Within r²SCAN+rVV10 on rescaled rev-vdW-DF2 geometries, Hf_Ta in Al$_3$Ta(110) (Al-terminated, site depth 4.0 Å) (remark: the same calculation in rev-vdW-DF2 missed its lab check on pure metals) is found to have a substitution energy (Hf taken from solid Hf, Ta returned to solid Ta) of -0.07 eV.
Within DFT (PBEsol), a coherently strained Pb film on a WS$_2$ monolayer (remark: the same calculation in r2SCAN+rVV10 missed its lab check on wetting) is found to have an energy per atom to add monolayer 1 from the unstrained bulk metal (negative if it wets) of 0.57 eV, an energy per atom to add monolayer 2 from the unstrained bulk metal of 0.14 eV, an energy per atom to add monolayer 3 from the unstrained bulk metal of 0.19 eV and a change in surface energy from the first monolayer, against the bulk metal of 1.07 J/m².
Within r2SCAN meta-GGA, an O atom (bonded to 2 In, 1 Ga and 1 Zn at 1.85 to 2.17 Å) in non-crystalline In–Ga–Zn oxide with [In]:[Ga]:[Zn] = 2:2:1 (defect-free, melt-quenched sample 4) (remark: such values missed their lab check; a learned potential made the glass) is found to have a quadrupole coupling C_Q of ¹⁷O of 1.94 MHz and a field-gradient asymmetry η of 0.20.
$\mathrm{Ge_{P}}$ in ordered InAs$_{0.25}$P$_{0.75}$ in P-43m (chemically ordered alloy) was studied in G₀W₀@r²SCAN + r²SCAN+rVV10 relaxation energies (remark: not converged with the cell's size; not checked against measurements), where its transition level above valence band (0/-1) equals 0.18 eV.
an isolated pair of neutral P and Ag atoms (lowest electronic state found, spin-unrestricted) was studied in scalar-relativistic r²SCAN, where its expectation value of S² (1.2 Å apart) equals 2.01, its expectation value of S² (1.3 Å apart) equals 2.01, its expectation value of S² (1.4 Å apart) equals 2.01, its expectation value of S² (1.5 Å apart) equals 2.01, its expectation value of S² (1.6 Å apart) equals 2.01 and its expectation value of S² (1.8 Å apart) equals 2.01.
The reaction SiMe2(NMe2)2 → SiMe2(NMe2)* + NMe2* (with further changes of bonds; SiMe2(NMe2)2 = bis(dimethylamino)dimethylsilane) on Cu2O(100) with 5.6 bridging OH per nm² (a model of copper's native oxide) (1.43 nm² cell) was studied in r²SCAN+rVV10 (remark: not checked against measurements; other bonds change too), where its reaction energy (from the separated reactants to the adsorbed products) equals -1.73 eV.
Within RPBE//rev-vdW-DF2, the conversion of Al(iPr2AMD)(C$_2$H$_5$)* to Al(C$_2$H$_5$)* and iPr2AMD* on NiAl(110) with both Al and Ni in the terminating layer (iPr-amd: N,N'-diisopropylacetamidinate) (remark: this method puts whole depositions too far uphill) is found to have a reaction energy (each species adsorbed separately) of 0.39 eV.
the aqueous cleavage of the Si-N bond of SiCl(OH)2-NHSiH3 (a cluster model of nitride with leftover Cl) by F⁻ (3 added explicit waters, c(etchant) = 1 mol/L, along the associative path) was studied in ωB97M-V/SMD//B3LYP-D4 (remark: this method missed its lab check), where its electronic energy of the reactant complex relative to the separated reactants equals -63.4 kJ/mol, its electronic energy of the first transition state relative to the separated reactants (Si-F forms) equals -50.4 kJ/mol, its electronic energy of the intermediate relative to the separated reactants (adduct) equals -95.3 kJ/mol, its electronic energy of the second transition state relative to the separated reactants (Si-N breaks and 2 H transfers) equals 9.8 kJ/mol and its electronic energy of the product complex relative to the separated reactants equals -108.7 kJ/mol.
H at an interstitial site in low-density amorphous InGaZnO$_4$, ρ = 4.75 g cm⁻³ (per-site values, averaged) was studied in HSE06 (relaxed in HSE06) (remark: a learned potential made the glass; not checked against measurements; the RPA puts such levels lower in energy; some of its traps are shallow in r2SCAN, and may ionise in a larger cell), where its transition level below conduction band (+1/-1) equals -0.25 eV and its transition level below conduction band (+1/-1, after any downhill hop at each charge) equals -0.25 eV.
Within HSE06 hybrid DFT, interstitial carbon in a stack of amorphous HfO$_2$ sandwiched between Ru(0001) electrodes (1.0 angstrom from the electrode's outer atomic plane at interface no. 1, 10.5×10¹³ per square centimetre) (remark: one site in one model; run without spin; only its sign was checked against measurements) is found to have a shift of the electron barrier (positive if the effective work function rises) of 0.12 eV.
The reaction O-H* + Zr(NMe2)4 → O-Zr(NMe2)3* + HNMe2 (first ligand exchange) on hydroxylated (001) surface of monoclinic ZrO$_2$, bearing 7.5 bridging OH groups per square nanometre (cell cross-section 1.07 nm² parallel to the surface) was studied in RPBE//r²SCAN+rVV10 (remark: r2SCAN+rVV10 missed its lab check on barriers; includes a rearrangement after desorption; no saddle was found; other bonds change too; the barrier from the intact adsorbed state is unknown), where its overall barrier (largest rise from any state to a later one, desorption included) equals 0.00 eV.
Within r²SCAN on HSE06 geometries, N on O's site in θ-Al2O3 in C2/m (charge 0, spin 1/2, on the O site with 3 Al at a mean 1.79 Å, about Cs symmetry, nucleus: O with 4 Al at 1.79 to 2.00 Å, 2.86 Å from the atom with the most spin, mean of 2 alike) (remark: in a test radical the isotropic part was over 25% off the all-electron value) is found to have an isotropic ¹⁷O hyperfine coupling a of -0.97 MHz and an axial ¹⁷O hyperfine coupling b (A∥ = a + 2b) of -1.37 MHz.